Calculated properties

Crystal  Symmetry  System  Theory  Remark  Result
reaction Al(N(CH3)2)(MeCp)* → Al(MeCp)* + N(CH3)2* on Al/Sc-terminated Al3Sc(111)  -  -  RPBE//rev-vdW-DF2  this method puts whole depositions too far uphill  ΔE_rxn (species adsorbed separately) -0.11 eV
an adlayer of N(CH3)2 on Si-terminated TaSi2(10-12)  -  1.53 nm² cell  rev-vdW-DF2  not checked against measurements; the surface itself rearranges; a forced packing, past saturation  Ē_f per adsorbate (θ = 6.5 nm⁻², zero of energy: CH4(g), NH3(g), H2(g)) 1.87 eV
reaction Ru(acac)2(CO)2* + O* → Ru(acac)2(CO)* + CO2* on Ru(0001)  -  acac: acetylacetonate  r²SCAN+rVV10//rev-vdW-DF2  the same calculation in rev-vdW-DF2 missed its lab check; only an estimate, as no saddle converged  activation barrier with respect to the separately adsorbed reactants 1.39 eV
non-crystalline In–Ga–Zn oxide with [In]:[Ga]:[Zn] = 5:1:6  -  Zn atom (bonded to 4 O; 3.17 Å from the defect) at an O vacancy (charge +2; the missing O was bonded to 2 In and 1 Ga; nearest metals In at 2.2 Å, Ga at 2.5 Å, Zn at 3.2 Å, Zn at 3.3 Å and In at 3.3 Å)  r2SCAN meta-GGA  not checked against measurements; a learned potential made the glass; includes a lasting rearrangement of the glass; without the cell's charged background, about 0.2 eV higher per unit of positive charge; with the core hole its sign may differ  initial-state chemical shift of the Zn 1s binding energy from its mean in the defect-free film -0.06 eV; defect-induced initial-state shift in the Zn 1s binding energy of the same atom -0.28 eV
diamond cubic elemental silicon  -  substitutional Te (Te_Si), charge +2, atom: Si with 3 Si at 2.35 Å and 1 Te at 2.62 Å, 2.6 Å from the defect  HSE06 ΔSCF on r²SCAN geometries  such values missed their lab check; one k-point can split like atoms by about 0.3 eV; the frozen core may make Si's shifts 10 to 20% too large  Si 2p core-level shift relative to the perfect crystal 1.36 eV
NiSi2  -  (111) surface, fluorite structure, unreconstructed, terrace ending in a whole Si-Ni-Si layer  DFT (PBEsol)  not checked against measurements  workfunction 4.57 eV
gaseous SiEtCl3⁺  -  doublet, cation of: trichloro(ethyl)silane  ωB97X-D3(BJ)  -  Hirshfeld charge q(Si) 0.45 e; ethyl group Hirshfeld charge q(Et) 0.40 e; per-atom Cl Hirshfeld charge 0.05 e; Hirshfeld ρs(Si) 0.17; Hirshfeld spin pop. on Et 0.64; Hirshfeld spin population per Cl atom 0.07
fragmentation of Ta(CH3CH(CH2)CH3)Cl4 into TaCl4 and CH3CH(CH2)CH3 (all adsorbed) on the aluminum-terminated (110) facet of Al3Ta  -  -  harmonic transition-state theory on RPBE//rev-vdW-DF2  the program warned about an electronic state  common logarithm of the rate constant of the back reaction in s⁻¹ per site, at 300 °C and unit coverages -3.0
Zn2Ca  Imma, #74  r2SCAN-relaxed structure, a < b < c  r2SCAN meta-GGA  -  Sharvin conductance per unit area through the (001) plane 0.498 ×10¹⁵ S/m²; Sharvin conductance per unit area through the (100) plane 0.522 ×10¹⁵ S/m²; Sharvin conductance per unit area through the (010) plane 0.469 ×10¹⁵ S/m²; Sharvin conductance per unit area through the (110) plane 0.503 ×10¹⁵ S/m²; Sharvin conductance per unit area through the (101) plane 0.518 ×10¹⁵ S/m²; Sharvin conductance per unit area through the (011) plane 0.488 ×10¹⁵ S/m²
free pair of neutral potassium and nickel atoms  -  spin treatment: unrestricted, state: lowest found  scalar-relativistic r²SCAN  -  expectation value of S² at a separation of 0.5 Å 0.77; expectation value of S² at a separation of 0.6 Å 0.75; expectation value of S² at a separation of 0.7 Å 0.75; expectation value of S² at a separation of 0.8 Å 0.75; expectation value of S² at a separation of 0.9 Å 0.75; expectation value of S² at a separation of 1 Å 0.75
the gas-phase ligand exchange MoCp(CO)2(NO) + AlH3 → MoH(CO)2(NO) + AlH2Cp  -  -  CCSD(T)//ωB97X-D3(BJ)  not checked against measurements  ΔH_rxn at 298 K 256.0 kJ mol⁻¹
alpha-MoSi2  I4/mmm  Fe on Mo's site  DFT (PBEsol)  not checked against measurements  hydrostatic strain-induced shift in formation energy at ΔV/V = -1.5% -87 meV; hydrostatic strain-induced shift in formation energy at ΔV/V = +1.5% 79 meV; strain-induced change in formation energy, (001) biaxial strain of -2% -180 meV; strain-induced change in formation energy, (001) biaxial strain of +2% 92 meV; change in defect formation energy at -1% strain under uniaxial stress along [100] -32 meV; change in defect formation energy at +1% strain under uniaxial stress along [100] 18 meV
Re(0001) substrate with a pseudomorphic Al coating  -  -  r²SCAN+rVV10  -  in-plane biaxial strain relative to the film's own bulk fcc (111) (positive = tensile) -2.5 %
an intermediate of the gas-phase ligand exchange Ir(acac)(CO)2 + SiCl4 → IrCl(CO)2 + SiCl3OC(CH3)(CHC(CH3)(O))  -  singlet, with both the old and the new bonds; acac: acetylacetonate  ωB97M-V//ωB97X-D3(BJ)  not checked against measurements  298 K enthalpy referenced to the isolated reactants 38.7 kJ mol⁻¹
SiH3(NiPr2) adsorbed on bare bixbyite Y2O3(111)  -  coverage 0.52 per nm², intact  ωB97M-V//r²SCAN+rVV10  not checked against measurements  electronic adsorption energy ΔE_ads, exothermic negative -1.86 eV
Ruddlesden-Popper Sr2TiO4 with 2 Sr replaced by La and 2 Ti replaced by Al per 4 formula units  -  lowest arrangement found, stress-free, space group Pmma, the ideal Ruddlesden-Popper cell's axes a ≤ b  DFT (PBEsol)  not checked against measurements  unit-cell dimension a 3.795 Å; unit cell parameter b 3.795 Å; cell length c 12.568 Å; formula unit volume Vfu 90.51 Å^3; average M–X–M angle between connected octahedra 172.9 degrees; greatest deviation of any interaxial angle from 90° 0.1 degrees